Calculated properties

Q: What does DFT (PBEsol) give for BaBi2S3O3 (Cm) (remark: doubtful: the cell and its end members may not have kept one structure)?
A: The energy of mixing from BaBi2O6 and BaBi2S6 in the P-31m structure is -20.45 meV/atom.